| Crystal | Symmetry | System | Functional | Remark | Effective mass of electrons [m0] | experiment |
|---|---|---|---|---|---|---|
| rhombohedral K$_2$TaNbO$_6$ | R3m, no. 160 | (1+1) SL | DFT-r2SCAN | doubtful: two programs disagree under PBEsol | 0.56 | - |
| trigonal LaYAu$_2$O$_4$ | P$\bar{3}$m1, no. 164 | (1+1) SL | DFT-PBEsol | - | 0.46 | - |
| tetragonal BeHgSi$_2$As$_4$ | I$\bar{4}$, no. 82 | - | EV93 | - | 0.29 | - |
| tetragonal MgGeSbAs | P$\bar{4}$, no. 81 | (2+2) SL | DFT-r2SCAN | - | 0.10 | - |
| monoclinic LaYTa$_2$O$_8$ | Cm, no. 8 | (1+1) SL | DFT-PBEsol | - | 1.16 | - |
| SrZrN2 | R-3m | - | DFT-HSE06 | - | 0.29 | - |
| orthorhombic Ga$_2$AlInPAs$_3$ | Pmm2, no. 25 | (2+2) SL | DFT-HSE06 | - | 0.09 | - |
| tetragonal titanium disulfide | I$\bar{4}$2d, no. 122 | - | DFT-r2SCAN | - | 1.20 | TiS2 (C6, P-3m1): electron mass = 1.5 m_e (single crystal, 9e+20 carriers per cm³, 298 K, n-type, Ti-rich) |
| tetragonal SrCaGe$_2$O$_6$ | P4/mmm, no. 123 | (1+1) SL | AM05 | - | 0.17 | - |
| monoclinic SrY$_2$S$_4$ | P2/m, no. 10 | - | MS2 | - | 0.48 | - |
| HfFeIrAl | F-43m | - | DFT-r2SCAN | doubtful | 0.41 | - |
| tetragonal tin diselenide | I$\bar{4}$2d, no. 122 | - | DFT-PBEsol | doubtful: it relaxed to a cell whose proportions differ from the given one's by over 8% | 0.15 | SnSe2 (trigonal, P-3m1): electron mass = 0.4 m_e |
| orthorhombic ZnGa$_2$Se$_2$S$_2$ | Cmm2, no. 35 | (1+1) SL | DFT-PBEsol | - | 0.17 | - |
| CsRbBr2Cl4 | R-3m | 2 + 2 superlattice | DFT-PBEsol | - | 0.93 | - |
| BiSbTe2Se2 | C2/m | 2 + 2 superlattice | DFT-r2SCAN | - | 0.30 | - |
| rhombohedral CdZn$_5$Se$_3$S$_3$ | R3, no. 146 | (2+2) SL | DFT (LDA) | - | 0.12 | - |
| Ca2MoSeO8 | P2/c | 2 + 2 superlattice | DFT-PBEsol | - | 3.25 | - |
| KRbBr2F2 | Cmmm | 1 + 1 superlattice | DFT-PBEsol | - | 1.05 | - |
| monoclinic CsRbH$_2$Te$_2$ | P2$_1$/m, no. 11 | (2+2) SL | DFT-PBEsol | doubtful | 0.41 | - |
| monoclinic In$_2$NbVO$_8$ | C2/m, no. 12 | (2+2) SL | LAK | - | 3.09 | - |
| tetragonal LiCuAl$_2$S$_4$ | I$\bar{4}$, no. 82 | - | DFT-PBEsol | - | 0.43 | - |
| monoclinic In$_2$SeS | P2/m, no. 10 | (1+1) SL | vdW-DF3-opt1 | doubtful: it relaxed to a cell whose proportions differ from the given one's by over 8% | 0.20 | - |
| tetragonal lithium metathioborate | I$\bar{4}$2d, no. 122 | - | DFT (LDA) | - | 0.40 | - |
| orthorhombic Sr$_2$LiCuP$_2$ | Pmm2, no. 25 | (1+1) SL | HSE12 | - | 0.62 | - |
| trigonal Ag$_2$AlGaS$_4$ | P3m1, no. 156 | (1+1) SL | DFT-r2SCAN | - | 0.36 | - |
| chalcopyrite MgSiAs2 | I-42d | - | SCAN+rVV10 | - | 0.34 | - |
| orthorhombic SnGeS$_2$ | Pmc2$_1$, no. 26 | (1+1) SL | WC | - | 0.33 | - |
| hexagonal Cu$_2$AlGaO$_4$ | P$\bar{6}$m2, no. 187 | (2+2) SL | DFT-r2SCAN | - | 0.69 | - |
| BaSrSn2N4 | I-4 | 1 + 1 superlattice | DFT-r2SCAN | - | 0.27 | - |
| rhombohedral SrCaO$_2$ | R$\bar{3}$m, no. 166 | (1+1) SL | MVS | - | 0.53 | - |
| tetragonal MgSiAsP | P$\bar{4}$, no. 81 | (2+2) SL | PBEsol+D3(BJ) | - | 0.35 | - |
| rhombohedral zinc cyanamide | R$\bar{3}$m, no. 166 | - | DFT-r2SCAN | - | 0.67 | - |